| Crystal | Space group | Theory | Result |
|---|---|---|---|
| HfNbN | P3m1 | r²SCAN | interband ε2 (3 eV) 16; interband ε2 (5 eV) 7.9 |
| TlTe2O6 | Fd-3m | r²SCAN | interband ε2 (0.5 eV) 13; interband ε2 (0.75 eV) 12; interband ε2 (1 eV) 16; interband ε2 (1.25 eV) 9.2; interband ε2 (1.5 eV) 3.3; interband ε2 (2 eV) 0.71 |
| SmPd₂Ga | Pnma | r²SCAN | interband ε2 (3 eV) 12; interband ε2 (5 eV) 6.1 |
| Ti₈Ga₂C₃N₃ | P3̄m1 | r²SCAN | interband ε2 (0.5 eV) 62; interband ε2 (0.75 eV) 45; interband ε2 (1 eV) 34; interband ε2 (1.25 eV) 24; interband ε2 (1.5 eV) 29; interband ε2 (2 eV) 24 |
| SrAgZn₂Al | Imm2 | r²SCAN | interband ε2 (0.5 eV) 44; interband ε2 (0.75 eV) 21; interband ε2 (1 eV) 33; interband ε2 (1.25 eV) 34; interband ε2 (1.5 eV) 29; interband ε2 (2 eV) 16 |
| Sc2CoAg | P4/mmm | r²SCAN | interband ε2 (0.5 eV) 34; interband ε2 (0.75 eV) 42; interband ε2 (1 eV) 22; interband ε2 (1.25 eV) 15; interband ε2 (1.5 eV) 14; interband ε2 (2 eV) 13 |
| Y₃S₄ | C2/m | r²SCAN | interband ε2 (3 eV) 0.35; interband ε2 (5 eV) 4.6 |
| Ba₆PdPtIn | P312 | r²SCAN | interband ε2 (0.5 eV) 46; interband ε2 (0.75 eV) 36; interband ε2 (1 eV) 19; interband ε2 (1.25 eV) 18; interband ε2 (1.5 eV) 15; interband ε2 (2 eV) 8.5 |
| Mg₃Ag₄Zn₂ | C2/m | r²SCAN | interband ε2 (0.5 eV) 60; interband ε2 (0.75 eV) 19; interband ε2 (1 eV) 7.3; interband ε2 (1.25 eV) 4.8; interband ε2 (1.5 eV) 3.0; interband ε2 (2 eV) 7.7 |
| La₂Zn₅In | Cmcm | r²SCAN | interband ε2 (0.5 eV) 80; interband ε2 (0.75 eV) 50; interband ε2 (1 eV) 34; interband ε2 (1.25 eV) 31; interband ε2 (1.5 eV) 29; interband ε2 (2 eV) 20 |
| TaRh₂Pd | P4/mmm | r²SCAN | interband ε2 (0.5 eV) 19; interband ε2 (0.75 eV) 33; interband ε2 (1 eV) 26; interband ε2 (1.25 eV) 32; interband ε2 (1.5 eV) 31; interband ε2 (2 eV) 41 |
| Sr₂Ru₂GeSi | P4mm | r²SCAN | interband ε2 (0.5 eV) 2.5; interband ε2 (0.75 eV) 28; interband ε2 (1 eV) 41; interband ε2 (1.25 eV) 30; interband ε2 (1.5 eV) 17; interband ε2 (2 eV) 11 |
| AuZn₂Sn | Cm | r²SCAN | interband ε2 (0.5 eV) 53; interband ε2 (0.75 eV) 65; interband ε2 (1 eV) 51; interband ε2 (1.25 eV) 44; interband ε2 (1.5 eV) 31; interband ε2 (2 eV) 23 |
| bcc In | - | r²SCAN | interband ε2 (0.5 eV) 13; interband ε2 (0.75 eV) 23; interband ε2 (1 eV) 53; interband ε2 (1.25 eV) 64; interband ε2 (1.5 eV) 33; interband ε2 (2 eV) 9.9 |
| Ru₂TiIn | P4/mmm | r²SCAN | interband ε2 (0.5 eV) 33; interband ε2 (0.75 eV) 15; interband ε2 (1 eV) 12; interband ε2 (1.25 eV) 12; interband ε2 (1.5 eV) 17; interband ε2 (2 eV) 27 |
| La₂AgAuGe₂ | P6̄m2 | r²SCAN | interband ε2 (3 eV) 12; interband ε2 (5 eV) 9.4 |